Simulation summary

Formula; Space group; System; Theory; Remark; Defect formation enthalpy ΔHf [eV]
BaSr4O5; Immm, orthorhombic; neutral missing O atom (VO) (site 2 of 3), pure-element reservoirs, 30-atom supercell; MACE-MPA-0 (machine-learned potential); -; 5.66
Li5SbO5; C2/m, monoclinic; neutral H at an interstitial site (H_i), pure-element reservoirs, 44-atom supercell; DFT-PBEsol; -; 1.74
Ge5SiN8; I-4, tetragonal; neutral native N interstitial (N_i), pure-element reservoirs, 28-atom supercell; r2SCAN+D3(BJ)-ATM; doubtful: it includes the strain energy of another functional's geometry; 4.08
B12P6As3BiSb2; Pm; neutral As-on-B antisite (site 9 of 9), 24-atom cell, from the pure elements; PET-MAD-S 1.6 (machine-learned potential); doubtful: the cell, or its vacuum, may be too small for this result; 2.73
GeSiO4; Cmmm, orthorhombic; neutral native O interstitial (O_i), +2% equibiaxial strain parallel to (001) ({001} of the underlying tetragonal lattice), 24-atom simulation cell, pure elements as reservoirs; PBEsol+D3; doubtful: it includes the strain energy of another functional's geometry; 3.27
rock salt lead selenide; -; neutral missing Pb atom (VPb), 32-atom supercell, Pb-rich conditions; DFT-PBE; -; 2.37
SnSiC2; P3m1, trigonal; neutral Sn-on-Si antisite defect (SnSi) (site 3 of 3), pure-element reservoirs, 36-atom supercell; DFT-PBE; doubtful: it includes the strain energy of another functional's geometry; 1.86
Si9Ge3N16; P1, triclinic; neutral missing N atom (VN) (site 7 of 16), pure-element reservoirs, 28-atom supercell; revTPSS; doubtful: it includes the strain energy of another functional's geometry; 4.24
Li2NiW2O8; P-1, triclinic; neutral missing W atom (VW), pure-element reservoirs, 26-atom supercell; revPBE; doubtful: it includes the strain energy of another functional's geometry; 13.30
ThAu2Al2; P4/nmm, tetragonal; neutral Au-on-Th antisite defect (AuTh), pure-element reservoirs, 30-atom supercell; DFT-PBEsol; -; 3.75
Sn2Si3C4Ge; P3m1, trigonal; neutral missing C atom (VC) (next to 3 Si and 1 Sn), pure-element reservoirs, 40-atom supercell; DFT-PBE; doubtful; 1.19
ZrTiNbN3; Imm2; neutral Zr vacancy, 30-atom cell, from the pure elements; PET-OMat-S (machine-learned potential); -; 2.33
hcp Ru; P63/mmc; neutral Ru vacancy, 36-atom cell, from the pure elements; DFT-PBEsol; -; 3.07
Sn3SiGe4; P3m1, trigonal; neutral native Sn interstitial (Sn_i), pure-element reservoirs, 32-atom supercell; PET-OMat-S (machine-learned potential); -; 0.97
Sb2Te3 (antimony telluride); Pnma, orthorhombic; neutral missing Sb atom (VSb) (7-fold site), 40-atom supercell, Te-rich conditions; MACE-MPA-0+D3(BJ) (machine-learned potential); -; 1.05
Ga2Al2N3P; Pmm2, orthorhombic; neutral missing N atom (VN) (site 2 of 3), pure-element reservoirs, 32-atom supercell; DFT (LDA); -; 4.14